trigonal CsV2SbO8 (P-3) by HSE => calculated least direct gap 4.59 eV, calculated band gap with spin-orbit coupling 4.45 eV, calculated least direct gap with spin-orbit coupling 4.59 eV